Calculated properties

Compound, Case, Functional, Remark, ¹¹⁵In quadrupole coupling C_Q (eQV_zz/h) [MHz]
reduced-density amorphous InGaZnO4 (ρ = 5.24 g cm⁻³), "In atom (bonded to 5 O; 3.47 Å from the defect) at interstitial H (charge -1; as a hydroxyl; nearest metals Zn at 2.4 Å, Zn at 2.4 Å, Ga at 2.6 Å, In at 2.9 Å and In at 3.5 Å)", HSE06 on r2SCAN geometries, "such values missed their lab check, which had only other elements; a learned potential made the glass; it may ionize in a larger cell; metals trap two of the electrons, and in HSE06 such forms are almost never as stable as charge +1", -431